Calculated properties

Calculations on a Se vacancy near the interface of amorphous HfO2 on monolayer WSe2 (1.6 Å into the monolayer WSe2 from interface 2, at a site bonded to 3 W) with HSE06+D3(BJ) (remark: one site in one model; this method missed its lab check) yield a Fermi-contact term A_iso for W-183, atom of highest spin density, q = -1 of -8.6 MHz.
Calculations on an amorphous Al2O3/bixbyite In2O3(001) heterostructure containing a near-interface W_In center with extra H (6.6 Å from interface 1, on the bixbyite In2O3 side) with HSE06 (remark: one site in one model; the passivant doesn't stay bonded at the defect; this method missed its lab check) yield a Fermi-contact term A_iso for W-183, atom of highest spin density, q = +3 of -114.3 MHz.
With HSE06, we obtain for W_Hf defect near the interface between amorphous HfO2 and the amorphous InGa3Zn2O8 beneath it (z = 0.6 Å into a-HfO2 (z = 0 at interface 2), bonding neighbors: 6 O) (remark: one site in one model; this method missed its lab check) a Fermi-contact term A_iso for W-183, atom of highest spin density, q = +1 of -117.4 MHz.